## hafnium zirconate (HfZrO4) (space group Pc), Ag_Hf center, polar orthorhombic phase, Hf and Zr in alternate (001) planes, charge +1, spin 1, about C1 symmetry
DD-PBE0 on HSE06 geometries results
remark: a lower, rearranged state exists
integrated spin density summed over all Ag sites: 0.07 electrons
integrated spin density summed over all Hf sites: -0.01 electrons
integrated spin density summed over all O sites: 1.98 electrons
integrated spin density summed over all Zr sites: -0.04 electrons

## monoclinic hafnium(IV) oxide, Ag_Hf center, charge +2, spin 1/2, about C1 symmetry
r2SCAN on HSE06 geometries results
integrated spin density summed over all Ag sites: 0.00 electrons
integrated spin density summed over all Hf sites: -0.03 electrons
integrated spin density summed over all O sites: 1.03 electrons